DFT results

1. MgSr2Zn in Fm-3m: HSE06 hybrid DFT formation energy -0.06 eV per atom
2. hexagonal Al6 Ge2 Rh1 in P-62m, No. 189: PET-OMAD-S (machine-learned potential) formation energy -0.26 eV per atom
3. HfTi3CN in Amm2: r2SCAN meta-GGA formation energy -1.10 eV per atom
4. tetragonal In1 Pd6 V1 in P4/mmm, No. 123: HSE06 hybrid DFT (remark: doubtful: it includes the strain energy of another functional's geometry) formation energy -0.54 eV per atom
5. rhombohedral ordered Mg1.5Zn0.5SiS4 in R-3m, No. 166: DFT (PBEsol) formation energy -0.93 eV per atom
6. tetragonal ordered CuIn0.5Ga0.5Se2 in I-42m, No. 121: rMS-RPBEl formation energy -0.37 eV per atom
7. tetragonal Be1 Os1 Sn1 in I4mm, No. 107: N12 formation energy -0.07 eV per atom
8. orthorhombic ordered LaRuSi0.5Ge0.5 in Imma, No. 74: HSE06 hybrid DFT formation energy -0.89 eV per atom
9. rhombohedral As1 La1 O1 Zn1 in R-3m, No. 166: r²SCAN+D3(BJ) formation energy -2.08 eV per atom
10. WMnNiAl in F-43m: RPA@PBEsol (remark: doubtful: it includes the strain energy of another functional's geometry) formation energy -0.08 eV per atom
11. Rh3PdGa2 in P-3m1: vdW-DF2 (remark: doubtful: it includes the strain energy of another functional's geometry) formation energy -0.17 eV per atom
12. tetragonal Cu1 Y3 Zn2 in P4/mmm, No. 123: r²SCAN+SOC formation energy -0.35 eV per atom